Simulation summary

ZrTiS4 (P21212) by GFN1-xTB (tight binding) -> shear modulus (Hill average) 37.86 GPa, Young's modulus (Hill average) 97.37 GPa
RhCo2 (Immm) by MACE-MPA-0 (machine-learned potential) -> shear modulus (Hill average) 104.0 GPa, Young's modulus (Hill average) 267.4 GPa
Na$_2$CoRuO$_4$ (C2/m, No. 12) by PET-OMat-S (machine-learned potential) -> shear modulus (Hill average) 41.74 GPa, Young's modulus (Hill average) 109.0 GPa, Poisson's ratio (Hill average) 0.306, longitudinal speed of sound in a polycrystal 5.431 km/s, transverse speed of sound in a polycrystal 2.873 km/s, elastic Debye temperature 428.8 K
Sc2In2Al3GaN8 (C2/m) by PET-MAD-S 1.6 (machine-learned potential) -> shear modulus (Hill average) 141.3 GPa, Young's modulus (Hill average) 351.9 GPa, highest zone-centre vibration of the computed cell 694.7 cm⁻¹, energy of mixing from ScInAl2N4 and ScInGa2N4 in the Imma structure 3.503 meV/atom, Poisson's ratio (Hill average) 0.245, longitudinal speed of sound in a polycrystal 8.398 km/s